Simulation summary

* (10$\bar{1}$0)-oriented InNb$_{6}$Te$_{3}$Se$_{5}$ surface (P$\bar{6}$): r2SCAN meta-GGA E$_{surf}$ 0.62 J/m^2
* (112)-oriented CdZn$_{2}$BAs$_{4}$ surface (I$\bar{4}$2m): r2SCAN+rVV10 E$_{surf}$ 0.37 J/m^2
* (40$\bar{1}$)-oriented Nb$_{2}$O$_{3}$I$_{4}$ surface (C2/c): r2SCAN+D4 E$_{surf}$ 0.14 J/m^2
* (211)-oriented Sc$_{2}$Co$_{2}$In surface (P4/mbm): r2SCAN meta-GGA E$_{surf}$ 1.53 J/m^2
* (01$\bar{1}$8)-oriented Ni$_{4}$Pd surface (R$\bar{3}$m): r2SCAN+rVV10 E$_{surf}$ 2.07 J/m^2
* CaCuN (P42/mmc), (001) surface: r2SCAN meta-GGA (remark: may be polar) E$_{surf}$ 1.88 J/m^2
* V3SnSb2 (P21/m), (111) surface: r2SCAN meta-GGA E$_{surf}$ 0.83 J/m^2
* MnS$_{2}$ (manganese disulphide) (R$\bar{3}$m), (0001) slab: r2SCAN+rVV10 E$_{surf}$ 0.16 J/m^2
* (001)-oriented TaNiB surface (Pnma), NSP calculation: r2SCAN meta-GGA E$_{surf}$ 3.47 J/m^2
* (110)-oriented MnThN$_{3}$ surface (Pm$\bar{3}$m): DFT (PBEsol) (remark: perhaps lowered by a distortion) E$_{surf}$ 1.11 J/m^2
* (104)-oriented Sm$_{2}$MoMn$_{2}$FeGe$_{4}$ surface (P$\bar{4}$m2): r2SCAN meta-GGA E$_{surf}$ 1.31 J/m^2
* (13$\bar{1}$)-oriented LaTh$_{2}$Sb$_{3}$Te surface (Cc): r2SCAN+rVV10 (remark: may be polar) E$_{surf}$ 1.05 J/m^2
* (110)-oriented Nb$_{5}$MoBiSb surface (Pmm2): r2SCAN meta-GGA E$_{surf}$ 1.93 J/m^2
* (110)-oriented Cs$_{4}$Au$_{4}$InBi surface (I$\bar{4}$): r2SCAN meta-GGA (remark: perhaps lowered by a distortion) E$_{surf}$ 0.23 J/m^2
* (01$\bar{1}$5)-oriented Zr$_{6}$MnRu$_{3}$Al$_{2}$O$_{2}$ surface (R$\bar{3}$m): r2SCAN meta-GGA E$_{surf}$ 2.12 J/m^2
* (311)-oriented rock-salt cadmium(II) telluride surface: r2SCAN+rVV10 E$_{surf}$ 0.57 J/m^2
* (10$\bar{1}$1)-oriented Li$_{4}$SrIn$_{4}$Ge$_{4}$ surface (P$\bar{3}$m1): r2SCAN meta-GGA E$_{surf}$ 0.57 J/m^2
* (130)-oriented NiPdO$_{3}$ surface (Cmmm): r2SCAN meta-GGA (remark: perhaps lowered by a distortion) E$_{surf}$ 1.49 J/m^2
* (101)-oriented Na$_{2}$Se$_{2}$O$_{7}$ surface (Fdd2): r2SCAN meta-GGA E$_{surf}$ 0.30 J/m^2
* (010)-oriented K$_{2}$SiC$_{23}$N(PF$_{6}$)F$_{6}$ surface (P1): r2SCAN+rVV10 E$_{surf}$ 0.27 J/m^2
* (0001)-oriented MoRu$_{3}$ surface (P6$_{3}$/mmc): r2SCAN meta-GGA E$_{surf}$ 2.54 J/m^2
* Co4Pd4Zn (I4/mmm), (110) surface: r2SCAN meta-GGA E$_{surf}$ 1.63 J/m^2
* ZnThO3 (Pnma), (121) surface: r2SCAN meta-GGA E$_{surf}$ 1.14 J/m^2
* (001)-oriented Co$_{9}$Si$_{4}$B$_{2}$ surface (I$\bar{4}$2m): r2SCAN meta-GGA E$_{surf}$ 2.14 J/m^2